Simulation summary

Calculations on the Mg_Sc defect (11-fold site) in orthorhombic Sc5Ga2Si in Fmmm (substituted fraction x = 1/20) with DFT-HSE06 yield a density of states within about 0.4 eV of the Fermi energy of 0.634 states/eV per atom.
With DFT-HSE06, we obtain for monoclinic AgCd3PS6 in Cc a computed largest energy gap near the Fermi level of 2.598 eV and a computed HOMO-LUMO gap of 2.598 eV.